Within DFT (r2SCAN), ordered In1.5Ga1.5AsBi2 [Pmm2, no. 25] (remark: without LO-TO splitting) is found to have an ω_max(Γ) of 212 cm⁻¹. Within DFT-PBEsol, ordered ZnSn0.5Si0.5As1.5P0.5 [P1, no. 1] (remark: without LO-TO splitting) is found to have an ω_max(Γ) of 431 cm⁻¹. RuRh3 [Cmmm, no. 65] was studied in BEEF-vdW (remark: without LO-TO splitting), where its ω_max(Γ) equals 226 cm⁻¹. Within PET-MAD-S 1.6+D3(BJ) (machine-learned potential), GaVO4 [Cmcm, no. 63] (remark: without LO-TO splitting) is found to have an ω_max(Γ) of 963 cm⁻¹.